Calculated properties

| Formula | Space group | Theory | Result |
|---|---|---|---|
| C22H15ClN2 | P-1 | r²SCAN+rVV10 | ΔEf 0.03 eV/atom |
| Ca3AgIn2 | Cmmm | r²SCAN | σ_abs/V for a small spherical nanoparticle in water at λ = 400–700 nm 29 μm²/μm³; σ_abs/V for a small spherical nanoparticle in water at λ = 700–1350 nm 6.1 μm²/μm³ |
| KCuPaS4 | P21/m | r²SCAN | atomic volume 22.6 Å³/atom |
| Cu2F8In | #12 | r²SCAN | mean Bader basin volume V_Bader of Cu 8.0 Å^3; mean Bader basin volume V_Bader of In 11.2 Å^3; mean Bader basin volume V_Bader of F 13.3 Å^3 |